DFT results

HSE06 on r²SCAN geometries gives an O atom (bonded to 1 In, 1 Ga and 1 Zn; 3.99 Å from the defect) at interstitial H (charge -1; as a hydroxyl; nearest metals Ga at 2.2 Å, In at 2.5 Å, Zn at 2.6 Å, Ga at 2.7 Å and Ga at 2.8 Å) in a-InGaZnO4 model prepared by cooling at 3 K/ps (remark: such values missed their lab check; a learned potential made the glass; it may ionize in a larger cell; metals trap two of the electrons, and in HSE06 such forms are almost never as stable as charge +1; includes a lasting rearrangement of the glass) a nuclear quadrupole coupling constant C_Q of ¹⁷O of 5.41 MHz.
r²SCAN+rVV10 predicts that the reaction Hhfac → hfac* + H* (by O-H scission, opening one of the surface's Si-O bonds; Hhfac = hexafluoroacetylacetone (enol)) on methylated amorphous SiO2 with 2.8 Si-CH3/nm² and 1.4 OH/nm² (model of SiOCH) (1.45 nm² supercell) (remark: one patch of a glass that a learned potential made; the slab may have a lower form) has a length of the new H-O bond in the product of 0.98 angstrom and a length of the new O-Si bond in the product of 1.69 angstrom.